compound; system; theory; remark; result
a Si dangling bond (backed by three C) with added SH near the interface of Al2O3 on 4H-SiC(0001); 0.9 Å into the 4H-SiC from interface 1, the Si face, (0001), of 4H-SiC against Al2O3; DFT (r2SCAN); "one site in one model; the site was built around H, so may be tight; a lower structure may be missing; the passivant also bonds to other atoms; the passivant doesn't stay bonded at the defect; the defect moves or rebonds away from this site; its depth differs with its charge; not checked against measurements"; "E_bind (>0 = bound) relative to free SH•, charge +1 before and after 0.43 eV; binding energy (positive if bound) relative to a free SH radical (Fermi level at the VBM of 4H-SiC) 0.55 eV"
a Ga dangling bond (backed by three N) with added SH near the interface of HfO2 on GaN(0001); 0.7 Å into the GaN from interface 1, the Ga face, (0001), of GaN against HfO2; hybrid DFT (HSE06); "one site in one model; the site was built around H, so may be tight; a lower structure may be missing; the passivant also bonds to other atoms; its depth differs with its charge; not checked against measurements"; "E_bind (>0 = bound) relative to free SH•, charge 0 before and after 3.32 eV; SH dissociation energy to the free SH radical, Fermi level at the valence-band edge of GaN 2.44 eV; passivation energy relative to a free SH radical (positive for binding), mid-gap Fermi level in GaN 2.05 eV; ΔEb (positive if bound) relative to a free SH radical for EF = E_CBM(GaN) 3.32 eV"
Ga dangling bond (backed by two As and one O) with added SH near the interface of Al2O3 on cation-terminated In0.5Ga0.5As(001); in the In0.5Ga0.5As layer, 0.3 Å from its lower cation-terminated (001) boundary with Al2O3 (interface 2); DFT (r2SCAN); "one site in one model; the site was built around H, so may be tight; a lower structure may be missing; the passivant also bonds to other atoms; not checked against measurements"; "E_bind (>0 = bound) relative to free SH•, charge 0 before and after 3.06 eV; SH dissociation energy to the free SH radical, Fermi level at the valence-band edge of In0.5Ga0.5As 2.19 eV; passivation energy relative to a free SH radical (positive for binding), mid-gap Fermi level in In0.5Ga0.5As 2.29 eV; ΔEb (positive if bound) relative to a free SH radical for EF = E_CBM(In0.5Ga0.5As) 2.38 eV"
a Si dangling bond (backed by three N) with added SH near the interface of Si3N4 on the polar faces of GaN; 5.1 Å into the amorphous Si3N4 from interface 2, the N face, (000-1), of GaN against Si3N4; HISS; "one site in one model; the site was built around H, so may be tight; a lower structure may be missing; the passivant also bonds to other atoms; its rebonding leaves an atom further out short of a bond; its depth differs with its charge; not checked against measurements"; "SH dissociation energy to the free SH radical, Fermi level at the valence-band edge of GaN 5.10 eV; passivation energy relative to a free SH radical (positive for binding), mid-gap Fermi level in GaN 2.97 eV"
near-interface Si dangling bond (Si_3 back-bonds) with added SH, HfO2 on Si(001); bottom interface Si(001)/HfO2, no. 2, 0.7 Å on the Si side; hybrid DFT (HSE06); "one site in one model; the site was built around H, so may be tight; a lower structure may be missing; the passivant also bonds to other atoms; a nearby site is lower; a lower state of another sort isn't counted; its depth differs with its charge; not checked against measurements"; "E_bind (>0 = bound) relative to free SH•, charge 0 before and after 3.59 eV; SH binding energy (positive = bound), free-radical reference, Fermi level at the top of the Si valence band 3.59 eV; SH binding energy vs. the free radical, positive when bound, EF at Si mid-gap 3.08 eV; energy to remove the bound SH as a free radical, with EF at the CBM of Si 2.52 eV"
Si dangling bond (backed by two O and one Si) with added SH near the interface of SiO2 on Si(001) (model 2); within non-crystalline SiO2, 0.9 Å from interface no. 1; HISS; "one site in one model; the defect moves or rebonds away from this site; the site was built around H, so may be tight; a lower structure may be missing; its depth differs with its charge; not checked against measurements"; "SH binding energy (positive = bound), free-radical reference, Fermi level at the top of the Si valence band 1.45 eV; SH binding energy vs. the free radical, positive when bound, EF at Si mid-gap 2.16 eV; energy to remove the bound SH as a free radical, with EF at the CBM of Si 2.86 eV"